Simulation summary

formula & space group & functional & magnetization M [μB per atom] \\
\hline
Ti4Ni9Pd3 & Amm2 & r2SCAN & 0.0 \\
NaCuS & Cmcm & r²SCAN+rVV10 & 0.0 \\
NbVO4 & Pnc2 & r²SCAN+rVV10 & 0.3 \\
SrCdSb2 & Pnma & r2SCAN & 0.0 \\